Computed values

amorphous indium-gallium oxide (1:1 In:Ga), O atom (neighbours Ga at 1.90 Å (which has 3 O), In at 2.10 Å (6 O), In at 2.17 Å (6 O); 2.13 Å from the defect) at an O vacancy (charge 0; the missing O was bonded to 1 In and 2 Ga; nearest metals Ga at 1.5 Å, Ga at 1.7 Å, In at 2.3 Å, In at 3.5 Å and In at 3.6 Å), 1 eV broadening applied, energy calibrant: measured ZnO peak by r2SCAN with half a core hole (remark: such values missed their lab check; a learned potential made the glass) => onset of the O K-edge absorption (where the cross-section reaches 0.25 Mb) 530.90 eV, centroid of the O K-edge absorption (over 528 to 548 eV) 538.56 eV, peak energy of the O K-edge absorption (1st of 4 peaks) 533.0 eV, peak energy of the O K-edge absorption (2nd of 4 peaks) 537.1 eV, peak energy of the O K-edge absorption (3rd of 4 peaks) 539.8 eV, peak energy of the O K-edge absorption (4th of 4 peaks) 544.8 eV
amorphous In-Ga oxide (In:Ga = 2:1), O atom (neighbours In at 2.03 Å (which has 5 O), In at 2.07 Å (6 O), In at 2.10 Å (6 O)), defect-free, quenched sample 4, 1 eV broadening, energy scale calibrated to ZnO's measured peak by r2SCAN with half a core hole (remark: such values missed their lab check; a learned potential made the glass) => onset of the O K-edge absorption (where the cross-section reaches 0.25 Mb) 531.37 eV, centroid of the O K-edge absorption (over 528 to 548 eV) 538.51 eV, peak energy of the O K-edge absorption (1st of 2 peaks) 532.9 eV, peak energy of the O K-edge absorption (2nd of 2 peaks) 540.9 eV
amorphous In-Zn oxide (In:Zn = 5:1), O atom (neighbours In at 2.12 Å (which has 5 O), In at 2.19 Å (4 O), In at 2.33 Å (5 O), Zn at 2.37 Å (4 O); 2.43 Å from the defect) at an O vacancy (charge +2; the missing O was bonded to 3 In; nearest metals In at 2.3 Å, In at 2.5 Å, In at 2.8 Å, In at 3.2 Å and In at 3.2 Å), 1 eV broadening, energy scale calibrated to ZnO's measured peak by LAK with a full core hole on r2SCAN geometries (remark: such values missed their lab check; a learned potential made the glass) => onset of the O K-edge absorption (where the cross-section reaches 0.25 Mb) 531.20 eV, centroid of the O K-edge absorption (over 528 to 548 eV) 537.71 eV, peak energy of the O K-edge absorption (1st of 3 peaks) 532.3 eV, peak energy of the O K-edge absorption (2nd of 3 peaks) 541.4 eV, peak energy of the O K-edge absorption (3rd of 3 peaks) 543.9 eV
InGaZnO₄ quenched into the amorphous state at 3 K ps⁻¹, O atom (neighbours Ga at 1.87 Å (which has 4 O), Ga at 1.88 Å (4 O), In at 2.21 Å (5 O)), no defects, quench #6, broadening = 1 eV, energy calibrated to expt. ZnO peak by r2SCAN with a full core hole (remark: such values missed their lab check; a learned potential made the glass) => onset of the O K-edge absorption (where the cross-section reaches 0.25 Mb) 532.25 eV, centroid of the O K-edge absorption (over 528 to 548 eV) 538.54 eV, peak energy of the O K-edge absorption (1st of 2 peaks) 533.8 eV, peak energy of the O K-edge absorption (2nd of 2 peaks) 538.7 eV
amorphous oxide with a metal composition of In:Ga:Zn = 2:3:1, hydroxyl's O at interstitial H (charge +1) by LAK with a full core hole on r2SCAN geometries (remark: such values missed their lab check; a learned potential made the glass; some sites aren't minima in HSE06; some sites include a lasting rearrangement of the glass) => onset of the O K-edge absorption (where the cross-section reaches 0.25 Mb, with 1 eV broadening, calibrated to ZnO's measured peak, mean over 34 sites) 533.72 eV, onset of the O K-edge absorption (where the cross-section reaches 0.25 Mb, with 1 eV broadening, calibrated to ZnO's measured peak, lowest of 34 sites) 533.10 eV, onset of the O K-edge absorption (where the cross-section reaches 0.25 Mb, with 1 eV broadening, calibrated to ZnO's measured peak, highest of 34 sites) 534.64 eV, scatter (1σ) of the onset of the O K-edge absorption (over 34 sites) 0.37 eV, onset of the O K-edge absorption (where the cross-section reaches 0.25 Mb, with 1 eV broadening, calibrated to ZnO's measured peak, mean over the 4 sites where it's bonded to 2 Ga) 533.91 eV, onset of the O K-edge absorption (where the cross-section reaches 0.25 Mb, with 1 eV broadening, calibrated to ZnO's measured peak, mean over the 3 sites where it's bonded to 2 In and 1 Zn) 533.23 eV
amorphous indium-gallium oxide (1:2 In:Ga), O atom (neighbours Ga at 1.86 Å (which has 4 O), Ga at 1.95 Å (5 O), In at 2.13 Å (6 O)), no defects, quench #3, broadening = 1 eV, energy calibrated to expt. ZnO peak by r2SCAN with half a core hole (remark: such values missed their lab check; a learned potential made the glass) => onset of the O K-edge absorption (where the cross-section reaches 0.25 Mb) 531.95 eV, centroid of the O K-edge absorption (over 528 to 548 eV) 539.33 eV, peak energy of the O K-edge absorption (1st of 4 peaks) 534.1 eV, peak energy of the O K-edge absorption (2nd of 4 peaks) 536.4 eV, peak energy of the O K-edge absorption (3rd of 4 peaks) 541.3 eV, peak energy of the O K-edge absorption (4th of 4 peaks) 546.1 eV
amorphous gallium-zinc oxide (1:5 Ga:Zn), O atom (neighbours Ga at 1.90 Å (which has 4 O), Zn at 2.00 Å (4 O), Zn at 2.03 Å (4 O), Zn at 2.12 Å (4 O)), no defects, quench #5, broadening = 1 eV, energy calibrated to expt. ZnO peak by LAK with a full core hole on r2SCAN geometries (remark: such values missed their lab check; a learned potential made the glass) => onset of the O K-edge absorption (where the cross-section reaches 0.25 Mb) 532.52 eV, centroid of the O K-edge absorption (over 528 to 548 eV) 538.58 eV, peak energy of the O K-edge absorption (1st of 2 peaks) 534.2 eV, peak energy of the O K-edge absorption (2nd of 2 peaks) 544.8 eV
amorphous gallium-zinc oxide (1:1 Ga:Zn), O atom (neighbours Ga at 1.84 Å (which has 4 O), Ga at 1.85 Å (4 O), Ga at 2.01 Å (5 O)), no defects, quench #2, broadening = 1 eV, energy calibrated to expt. ZnO peak by r2SCAN with a full core hole (remark: such values missed their lab check; a learned potential made the glass) => onset of the O K-edge absorption (where the cross-section reaches 0.25 Mb) 533.11 eV, centroid of the O K-edge absorption (over 528 to 548 eV) 538.83 eV, peak energy of the O K-edge absorption (the only peak) 534.9 eV
amorphous indium-zinc oxide (1:5 In:Zn), O atom (neighbours Zn at 1.94 Å (which has 4 O), Zn at 2.02 Å (4 O), In at 2.11 Å (5 O), In at 2.31 Å (5 O); 2.4 Å from the defect) at an O vacancy (charge +2; the missing O was bonded to 2 In and 2 Zn; nearest metals Zn at 2.3 Å, Zn at 2.4 Å, In at 2.4 Å, In at 2.7 Å and Zn at 2.9 Å), 1 eV broadening applied, energy calibrant: measured ZnO peak by LAK with a full core hole on r2SCAN geometries (remark: such values missed their lab check; a learned potential made the glass) => onset of the O K-edge absorption (where the cross-section reaches 0.25 Mb) 531.79 eV, centroid of the O K-edge absorption (over 528 to 548 eV) 538.37 eV, peak energy of the O K-edge absorption (1st of 3 peaks) 533.6 eV, peak energy of the O K-edge absorption (2nd of 3 peaks) 539.0 eV, peak energy of the O K-edge absorption (3rd of 3 peaks) 542.5 eV
amorphous indium-zinc oxide (2:1 In:Zn), O atom (of a hydroxyl; neighbours Zn at 2.14 Å (which has 5 O), In at 2.17 Å (6 O), In at 2.22 Å (6 O); H at 0.980 Å; 0.98 Å from the defect) at interstitial H (charge +1; as a hydroxyl; nearest metals In at 2.6 Å, In at 2.6 Å, Zn at 2.7 Å, Zn at 2.8 Å and Zn at 3.0 Å), 1 eV broadening applied, energy calibrant: measured ZnO peak by r2SCAN with a full core hole (remark: such values missed their lab check; a learned potential made the glass; includes a lasting rearrangement of the glass) => onset of the O K-edge absorption (where the cross-section reaches 0.25 Mb) 533.65 eV, centroid of the O K-edge absorption (over 528 to 548 eV) 539.24 eV, peak energy of the O K-edge absorption (1st of 2 peaks) 536.4 eV, peak energy of the O K-edge absorption (2nd of 2 peaks) 541.4 eV
amorphous oxide with a metal composition of In:Ga:Zn = 1:1:2, O atom (neighbours Zn at 1.96 Å (which has 4 O), In at 2.03 Å (4 O), In at 2.07 Å (5 O)), no defects, quench #8, broadening = 1 eV, energy calibrated to expt. ZnO peak by r2SCAN with a full core hole (remark: such values missed their lab check; a learned potential made the glass) => onset of the O K-edge absorption (where the cross-section reaches 0.25 Mb) 530.75 eV, centroid of the O K-edge absorption (over 528 to 548 eV) 538.28 eV, peak energy of the O K-edge absorption (1st of 3 peaks) 532.6 eV, peak energy of the O K-edge absorption (2nd of 3 peaks) 538.2 eV, peak energy of the O K-edge absorption (3rd of 3 peaks) 545.3 eV
amorphous indium-zinc oxide (1:2 In:Zn), O atom (neighbours Zn at 1.93 Å (which has 4 O), Zn at 1.98 Å (4 O), In at 2.02 Å (5 O), Zn at 2.18 Å (5 O)), no defects, quench #5, broadening = 1 eV, energy calibrated to expt. ZnO peak by r2SCAN with half a core hole (remark: such values missed their lab check; a learned potential made the glass) => onset of the O K-edge absorption (where the cross-section reaches 0.25 Mb) 531.56 eV, centroid of the O K-edge absorption (over 528 to 548 eV) 538.87 eV, peak energy of the O K-edge absorption (1st of 4 peaks) 534.3 eV, peak energy of the O K-edge absorption (2nd of 4 peaks) 537.8 eV, peak energy of the O K-edge absorption (3rd of 4 peaks) 539.5 eV, peak energy of the O K-edge absorption (4th of 4 peaks) 545.0 eV
amorphous oxide with a metal composition of In:Ga:Zn = 3:2:1, O atom (neighbours Ga at 1.81 Å (which has 4 O), Zn at 2.06 Å (5 O), In at 2.23 Å (6 O), In at 2.31 Å (6 O); 2.72 Å from the defect) at an O vacancy (charge +2; the missing O was bonded to 1 In, 2 Ga and 1 Zn; nearest metals Zn at 2.4 Å, Ga at 2.5 Å, In at 2.8 Å, Ga at 2.9 Å and Ga at 3.5 Å), 1 eV broadening applied, energy calibrant: measured ZnO peak by LAK with a full core hole on r2SCAN geometries (remark: such values missed their lab check; a learned potential made the glass) => onset of the O K-edge absorption (where the cross-section reaches 0.25 Mb) 532.13 eV, centroid of the O K-edge absorption (over 528 to 548 eV) 538.36 eV, peak energy of the O K-edge absorption (1st of 3 peaks) 533.9 eV, peak energy of the O K-edge absorption (2nd of 3 peaks) 537.3 eV, peak energy of the O K-edge absorption (3rd of 3 peaks) 542.3 eV
amorphous oxide with a metal composition of In:Ga:Zn = 1:4:1, O atom (neighbours Ga at 1.80 Å (which has 4 O), Ga at 1.92 Å (6 O), Ga at 1.93 Å (5 O)), no defects, quench #2, broadening = 1 eV, energy calibrated to expt. ZnO peak by r2SCAN with half a core hole (remark: such values missed their lab check; a learned potential made the glass) => onset of the O K-edge absorption (where the cross-section reaches 0.25 Mb) 532.86 eV, centroid of the O K-edge absorption (over 528 to 548 eV) 539.91 eV, peak energy of the O K-edge absorption (1st of 2 peaks) 535.0 eV, peak energy of the O K-edge absorption (2nd of 2 peaks) 540.9 eV
amorphous gallium-zinc oxide (2:1 Ga:Zn), O atom (neighbours Ga at 1.80 Å (which has 4 O), Zn at 1.90 Å (4 O), Zn at 1.97 Å (5 O)), no defects, quench #7, broadening = 1 eV, energy calibrated to expt. ZnO peak by r2SCAN with half a core hole (remark: such values missed their lab check; a learned potential made the glass) => onset of the O K-edge absorption (where the cross-section reaches 0.25 Mb) 532.21 eV, centroid of the O K-edge absorption (over 528 to 548 eV) 539.53 eV, peak energy of the O K-edge absorption (1st of 2 peaks) 534.0 eV, peak energy of the O K-edge absorption (2nd of 2 peaks) 537.0 eV
amorphous indium-gallium oxide (1:5 In:Ga), O atom (neighbours Ga at 1.80 Å (which has 4 O), Ga at 1.90 Å (5 O), In at 2.18 Å (6 O)), no defects, quench #4, broadening = 1 eV, energy calibrated to expt. ZnO peak by LAK with a full core hole on r2SCAN geometries (remark: such values missed their lab check; a learned potential made the glass) => onset of the O K-edge absorption (where the cross-section reaches 0.25 Mb) 532.55 eV, centroid of the O K-edge absorption (over 528 to 548 eV) 538.66 eV, peak energy of the O K-edge absorption (1st of 3 peaks) 535.2 eV, peak energy of the O K-edge absorption (2nd of 3 peaks) 542.0 eV, peak energy of the O K-edge absorption (3rd of 3 peaks) 546.2 eV
amorphous oxide with a metal composition of In:Ga:Zn = 1:3:6, O atom (neighbours Ga at 1.82 Å (which has 4 O), Zn at 2.00 Å (5 O), Zn at 2.01 Å (4 O), Zn at 2.41 Å (5 O)), no defects, quench #8, broadening = 1 eV, energy calibrated to expt. ZnO peak by r2SCAN with half a core hole (remark: such values missed their lab check; a learned potential made the glass) => onset of the O K-edge absorption (where the cross-section reaches 0.25 Mb) 532.17 eV, centroid of the O K-edge absorption (over 528 to 548 eV) 539.05 eV, peak energy of the O K-edge absorption (1st of 4 peaks) 534.6 eV, peak energy of the O K-edge absorption (2nd of 4 peaks) 538.2 eV, peak energy of the O K-edge absorption (3rd of 4 peaks) 543.0 eV, peak energy of the O K-edge absorption (4th of 4 peaks) 545.5 eV
amorphous oxide with a metal composition of In:Ga:Zn = 10:1:1, O atom (neighbours In at 2.09 Å (which has 5 O), In at 2.22 Å (6 O), In at 2.24 Å (6 O), In at 2.25 Å (6 O)), no defects, quench #5, broadening = 1 eV, energy calibrated to expt. ZnO peak by LAK with a full core hole on r2SCAN geometries (remark: such values missed their lab check; a learned potential made the glass) => onset of the O K-edge absorption (where the cross-section reaches 0.25 Mb) 531.67 eV, centroid of the O K-edge absorption (over 528 to 548 eV) 538.13 eV, peak energy of the O K-edge absorption (1st of 2 peaks) 533.6 eV, peak energy of the O K-edge absorption (2nd of 2 peaks) 538.6 eV
Ga₂O₃ in the amorphous state, O atom (neighbours Ga at 1.84 Å (which has 4 O), Ga at 1.92 Å (4 O), Ga at 1.95 Å (4 O)), defect-free melt-quenched model 7, after rearrangement to a lower-energy configuration, 1 eV broadening, energies calibrated against the measured peak of ZnO by r2SCAN with a full core hole (remark: such values missed their lab check; a learned potential made the glass) => onset of the O K-edge absorption (where the cross-section reaches 0.25 Mb) 533.13 eV, centroid of the O K-edge absorption (over 528 to 548 eV) 538.86 eV, peak energy of the O K-edge absorption (1st of 2 peaks) 534.4 eV, peak energy of the O K-edge absorption (2nd of 2 peaks) 542.3 eV
amorphous oxide with a metal composition of In:Ga:Zn = 2:1:3, O atom (of a hydroxyl; neighbours Zn at 2.00 Å (which has 4 O), Zn at 2.04 Å (4 O), In at 2.46 Å (6 O); H at 0.995 Å; 1.0 Å from the defect) at interstitial H (charge +1; as a hydroxyl; nearest metals Zn at 2.5 Å, Zn at 2.5 Å, Zn at 2.6 Å, In at 2.7 Å and In at 3.2 Å), 1 eV broadening applied, energy calibrant: measured ZnO peak by r2SCAN with half a core hole (remark: such values missed their lab check; a learned potential made the glass; includes a lasting rearrangement of the glass) => onset of the O K-edge absorption (where the cross-section reaches 0.25 Mb) 533.46 eV, centroid of the O K-edge absorption (over 528 to 548 eV) 539.83 eV, peak energy of the O K-edge absorption (1st of 2 peaks) 536.6 eV, peak energy of the O K-edge absorption (2nd of 2 peaks) 540.5 eV
amorphous Ga-Zn oxide (Ga:Zn = 5:1), O atom (neighbours Ga at 1.83 Å (which has 4 O), Ga at 1.91 Å (4 O), Zn at 2.00 Å (5 O); 2.59 Å from the defect) at an O vacancy (charge 0; the missing O was bonded to 3 Ga; nearest metals Ga at 1.5 Å, Ga at 1.8 Å, Ga at 2.4 Å, Zn at 3.2 Å and Ga at 3.5 Å), 1 eV broadening, energy scale calibrated to ZnO's measured peak by r2SCAN with half a core hole (remark: such values missed their lab check; a learned potential made the glass) => onset of the O K-edge absorption (where the cross-section reaches 0.25 Mb) 532.13 eV, centroid of the O K-edge absorption (over 528 to 548 eV) 538.94 eV, peak energy of the O K-edge absorption (1st of 5 peaks) 534.7 eV, peak energy of the O K-edge absorption (2nd of 5 peaks) 538.1 eV, peak energy of the O K-edge absorption (3rd of 5 peaks) 540.2 eV, peak energy of the O K-edge absorption (4th of 5 peaks) 542.4 eV